r2SCAN meta-GGA gives Ca3SeF3 (R-3) a hole effective mass in the ab plane of 3.9 m₀ and a c-axis hole mass mh,c of 12 m₀.
r2SCAN meta-GGA gives Li3Ca2PaS6 (C2/m) a hole effective mass at 18° from the c* axis of 1.7 m₀, a b-axis hole mass mh,b of 1.9 m₀ and a valence-band hole effective mass at an angle of 18° to a of 2.1 m₀.
r2SCAN+rVV10 predicts that C20H24N4O8 (P-1) has a valence-band hole effective mass at an angle of 2° to a of 1.4 m₀ and a mh* (2° from c) of 5.7 m₀.
r2SCAN+rVV10 gives C9H8N2 (Pc) a c-axis hole mass mh,c of 2.7 m₀ and a b-axis hole mass mh,b of 17 m₀.
r2SCAN+U+rVV10 predicts that MoCl4 (P-31m) has a hole effective mass in the ab plane of 7.4 m₀ and a c-axis hole mass mh,c of 4.0 m₀.
r2SCAN+rVV10 gives LiHI (C2/m) a hole effective mass mh* at 16° from the (100) normal of 4.2 m₀, a b-axis hole mass mh,b of 5.7 m₀ and a mh* (16° from c) of 18 m₀.
r2SCAN+rVV10 predicts that C12H15Cl3 (P-1) has a mh* (4° from b) of 0.98 m₀, an effective mass of holes at an angle of 27° to [011] of 4.9 m₀ and a hole effective mass along a* of 35 m₀.
r2SCAN+rVV10 gives Rh(NH3)3Cl3 (P21/m) an effective mass of holes at an angle of 23° to [101] of 3.6 m₀, an effective mass of holes at an angle of 13° to [10−1] of 5.0 m₀ and a b-axis hole mass mh,b of 7.7 m₀.
r2SCAN+rVV10 gives RbNaAl2Br8 (R-3) a hole effective mass in the ab plane of 11 m₀ and a c-axis hole mass mh,c of 6.5 m₀.
r2SCAN meta-GGA predicts that NaNb2O4(PO4) (P212121) has a b-axis hole mass mh,b of 4.0 m₀, a mh* (∥ a) of 4.2 m₀ and a c-axis hole mass mh,c of 50 m₀.
r2SCAN+rVV10 predicts that Cs2PbUS4 (P2/m) has a b-axis hole mass mh,b of 0.88 m₀.
r2SCAN meta-GGA predicts that Na2BeSiO4 (P21/c) has an effective mass of holes at an angle of 8° to [10−1] of 4.5 m₀, a b-axis hole mass mh,b of 7.7 m₀ and an effective mass of holes at an angle of 12° to [101] of 14 m₀.